DFT results

compound; space group; functional; remark; conduction-band effective mass [mₑ]
BaPdO3; #12; WC; doubtful; 1.05
magnesium metaphosphate; #162; GGA-PBEsol; -; 0.45
Na4Br3I; #121; r2SCAN+D3(BJ)-ATM; -; 0.40
InGa4As5; #44; r²SCAN; -; 0.04